Simulation summary

Calculations on Sn substituting for Ir in monoclinic IrCuS₂ (space group P2₁/m) (1-in-8 replacement) with DFT-PBEsol yield a substitutional energy of 0.22 eV.
Calculations on tetragonal Zn₃Zr₂Hf(110) surface (space group P4/mmm) (9.3 Å thick) with AM05 yield a D(E) averaged from about 0.2 eV below to about 0.2 eV above EF of 0.954 states/eV per atom.
Calculations on hexagonal GaAu₂Y₃Mg₃(101̄0) surface (space group P6̄2m) (19.7 Å thick) with DFT-PBEsol yield a work function Φ of 3.38 eV.
Calculations on monoclinic PdPtTe₂Se₂(010) surface (space group Pc) (6.5 Å thick) with rVV10 yield an ionization potential of 5.10 eV.
With DFT-HSE06, we obtain for tetragonal HgCuAgSiS₄(100) surface (space group I4̄) (5.5 Å thick) a theoretical lowest direct band-gap energy E_dir of 2.220 eV.
With r2SCAN+D3(BJ), we obtain for hexagonal IrSr₃N₃(0001) surface (space group P6₃/m) (10.5 Å thick) a D(E) averaged from about 0.2 eV below to about 0.2 eV above EF of 0.824 states/eV per atom.
With HISS, we obtain for monoclinic AlGaInP₃(010) surface (space group Cc) (17.8 Å thick) an EA of 3.87 eV.
With SCAN+rVV10, we obtain for As substituting for N in rock-salt hafnium mononitride (space group Fm3̄m) (1-in-27 replacement) (remark: doubtful: it includes the strain energy of another functional's geometry) a substitutional energy of 5.75 eV.
Calculations on monoclinic Ag₂W₅(100) surface (space group C2/m) (9.2 Å thick) with HSE12s yield a D(E) averaged from about 0.2 eV below to about 0.2 eV above EF of 0.484 states/eV per atom.
With DFT-HSE06, we obtain for Co8Pt3 (space group C2/m) a theoretical band gap Eg of 0.00 eV.
Calculations on orthorhombic CuLi₄NBr₂(100) surface (space group Immm) (3.6 Å thick) with DFT-PBEsol yield a surface energy σ of 0.67 J/m^2.
With PET-MAD-S 1.6 (machine-learned potential), we obtain for cubic SnCuAg(110) surface (space group F4̄3m) (10.7 Å thick) a surface energy σ of 0.92 J/m^2.
With DFT (LDA), we obtain for a neutral Pd interstitial in SrPdF6 (space group R-3) (32-atom cell, from the pure elements) (remark: doubtful: it includes the strain energy of another functional's geometry) a defect formation enthalpy ΔHf of 1.88 eV.
Calculations on an atomically thin sheet of Sn₂HfS₃Se₃ with DFT (LDA) yield an EA of 5.80 eV.
Calculations on monoclinic HgTl₂Br₄(001) surface (space group C2/m) (22.2 Å thick) with DFT-HSE06 yield a surface energy σ of 0.03 J/m^2.
With DFT-r2SCAN, we obtain for tetragonal NiSc₂La (space group P4/mmm) a ΔEf of -0.19 eV/atom.